DFT results

formula	symmetry	case	functional	remark	result
bixbyite In2O3	Ia-3	Zn on In's site, on the In site with 6 O neighbours at a mean 2.19 Å, net spin 2 μB at charge +1 and 1 μB at charge 0	DFT-r2SCAN	the same atoms are lower as another defect; such energies were too low in their lab check	vertical emission energy for radiative electron capture at charge state +1 1.30 eV
Si0.5Ge0.5(100) with Si–Ge dimers carrying OH on Si and H on Ge, on alternate sides of the row	-	etch step (*Ge)(*GeH)(*Si)Si(OH) + HF(g) + HF(g) → (*Ge)(*GeH)(*Si)SiF + HF(g) + H2O(g) (HF replacing OH, with a second HF as the proton's relay), one Si at the site coordinated before the step to O at 1.66 Å, Si at 2.37 Å and Ge at 2.39 and 2.46 Å, 1.22 nm² simulation cell	transition-state theory on r2SCAN+rVV10	this method missed its lab check on barriers; one random arrangement of the alloy	log10 of the surface reaction rate constant in s⁻¹ at 25 °C, from the adsorbed state 0.2; log10 of the surface reaction rate constant in s⁻¹ at 250 °C, from the adsorbed state 5.0; log10 of the surface reaction rate constant in s⁻¹ at 600 °C, from the adsorbed state 7.6
aqueous Ge–Ge bond scission in the Ge model cluster Ge(GeH3)(OH)2–GeH3 by HF	-	cluster-continuum, 1 added explicit waters, etchant at 1 M, direct pathway without adduct intermediate	r2SCAN-D4/SMD//B3LYP-D4	this method missed its lab check; the change with temperature is unreliable; ωB97M-V's barriers for Ge and SiGe are far above those from measured etch rates	log10 of the reaction rate per bond in 1/s from the Eyring equation at 80 °C with 1 M etchant -13.1
Ru(0001)-p(2×2)-O (θ = 1/4, hcp sites)	-	C atom (in C6H5S; bonded to H and 2 C, and to O of the surface) of reacted PhSH (split into C6H5S (on O and Ru) and H (on Ru)), 0.99 nm⁻² coverage	RPBE ΔSCF on r2SCAN+rVV10 geometries	not checked against measurements; other products may be lower	core-level C 1s binding-energy shift (relative to C bonded to H and 2 C in gaseous PhSH, C-C 1.39 to 1.40 Å, after adding the adsorbate-free surface's work function) 0.47 eV
a shorted capacitor of polar (Pca21) Hf0.5Zr0.5O2 (111) between Ir(111) electrodes	-	6 cation planes thick, ordered alloy, fcc Ir strained to fit the film, abrupt single-domain model, polarization counted from cubic fluorite, with 1/2 O removed and 1/2 F added for each outermost cation at its top interface, polarized away from the top interface	LDA on r2SCAN+rVV10 geometries	not checked against measurements	top-contact Schottky barrier for electrons minus that of the stoichiometric contact -0.30 eV
excess carbon atom in a-Ta4N	-	one cell, maximum saddle on the easiest long-range path, surrounding Ta at 2.01, 2.02, 2.11, 2.20 Å, zero-point energy excluded	DFT-r2SCAN	not checked against measurements; a cell of the glass isn't fully settled; the settled glass's own saddles weren't calculated, which makes the barrier unsure; for H in metallic glasses such barriers are mostly above the measured ones; a learned potential made the glass	activation energy for carbon permeation per atom, relative to diamond 0.76 eV
Ga-site-doped GaSb (F-43m) with 5.5×10²⁰ Si atoms per cm³ (3.12% of that sublattice)	-	periodic neutral dopants, pristine r2SCAN+rVV10 cell	DFT-r2SCAN	not checked against measurements; rough, as the carriers share unlike valleys	theoretical band gap change due to dopant-induced lattice strain alone -0.023 eV
elementary step SiH3N(CH3)2* → SiH2N(CH3)2* + H* on CoSi(100) (Co/Si termination, Si precoverage 13.7 nm⁻²)	-	slab cell with a surface area of 1.17 nm²	RPBE//rev-vdW-DF2	it binds differently on the clean surface	change in transition-state energy from the clean surface, with both energies relative to the gas 1.52 eV
a Si vacancy near the interface of Si3N4 on Si(001)	-	5.4 Å into the Si from interface 1, at a site bonded to 4 Si	DFT-HSE06	one site in one model; this method missed its lab check	Fermi-contact term A_iso for Si-29, atom of highest spin density, q = -1 -347.3 MHz
clean CoSi2(111) surface with Si–Co–Si trilayer termination	-	Cl atom (bonded to Si and Co of the surface) of reacted PCl3 (split into P (on Co and Si), 2 × Cl (on Si) and Cl (on Co and Si)), 0.91 nm⁻² coverage	r2SCAN on r2SCAN+rVV10 geometries	other products may be lower	ground-state Bader charge of Cl -0.70 e; final-state Bader charge of Cl, including the core-hole charge -0.10 e; Bader electron gain ΔN of the adsorbate in response to core ionization (overestimates the transferred charge) 0.41
reactant complex of the gas-phase reaction Mo(cyclo[CH2CHCHCHCHCHCH])(CO)2 + Si(CH3)(OSiH3)3 → Mo(cyclo[CH2CHCHCHCHCHCH])(Si(OSiH3)3)(CH3)(CO)2	-	singlet; second reactant: a molecular model of a methyl; surface modeled: a low-k organosilicate	PW6B95-D3(BJ)//ωB97X-D3(BJ)	not checked against measurements	enthalpy change from the free reactants at 298 K -121.8 kJ mol⁻¹
the aqueous cleavage of the Si-O bond of Si(OH)-O at a corner of the cage Si4O6, whose other corners bear H (a cluster model of SiO2) by H3PO4	-	3 further explicit waters, etchant at 1 mol/L, associative path	ωB97M-V/C-PCM//B3LYP-D4	this method missed its lab check	complexation free energy at 25 °C (reactant complex minus separated reactants) 14.3 kJ mol⁻¹; ΔG‡(TS1) vs. separated reactants (Si–O formation, 25 °C) 32.4 kJ mol⁻¹; ΔG(separated reactants → intermediate adduct) at 25 °C 28.5 kJ mol⁻¹; Gibbs free energy of TS2 (Si–O bond cleavage with H transfer) relative to the separated reactants at 25 °C 60.0 kJ mol⁻¹; G_rel of the product complex (25 °C, reference: infinitely separated reactants) -48.7 kJ mol⁻¹